According to r²SCAN, hexagonal Ba4Zn3Ge5 (space group #187) has an electron occupation of the 5p subshell per barium atom of 6.0, a barium 5p band centre (filled states only, Fermi level at zero) of -13.66 eV, an electron occupation of the 3d subshell per zinc atom of 10, a zinc 3d band centre (filled states only, Fermi level at zero) of -7.27 eV, an electron occupation of the 4s subshell per germanium atom of 1.6 and a germanium 4s band centre (filled states only, Fermi level at zero) of -8.05 eV. At the r²SCAN level, monoclinic Sr6Ag2N (space group #14) shows an electron occupation of the 4d subshell per silver atom of 9.9, a silver 4d band centre (filled states only, Fermi level at zero) of -4.96 eV, an electron occupation of the 2p subshell per nitrogen atom of 4.9 and a nitrogen 2p band centre (filled states only, Fermi level at zero) of -2.27 eV.